Calculations on the bound S–vacancy pair, with the vacancy on the Zr site, in ZrN in Fm-3m (S coordinated by 1 N) with r2SCAN yield a shortest S-N distance of 1.69 Å and a distance of S from the nearest ideal Zr site (a vacated one) of 1.00 Å.